## Heusler ScCu2In [Fm-3m]
DFT-r2SCAN results
wavelength of the dip in reflectivity: 440 nm
reflectance at the dip: 32 %